| Crystal | Symmetry | System | Method | Remark | E_form [eV] |
|---|---|---|---|---|---|
| BaSr2Ti3O9 | P-3m1 | neutral Ti vacancy (site 1 of 2), 30-atom cell, from the pure elements | DFT-PBE | doubtful: it includes the strain energy of another functional's geometry | 14.6 |
| MnPd2Li | Fm-3m, no. 225 | neutral Li vacancy defect (Vac_Li), 32-atom cell, from the pure elements | optB88-vdW | doubtful: it includes the strain energy of another functional's geometry | 1.7 |
| lead metagermanate | R3c, no. 161 | neutral Pb vacancy defect (Vac_Pb), 30-atom cell, from the pure elements | DFT (LDA) | doubtful: it includes the strain energy of another functional's geometry | 5.0 |
| FePO3 | R3m | neutral Fe vacancy, 40-atom cell, from the pure elements | DFT-PBEsol | - | 2.4 |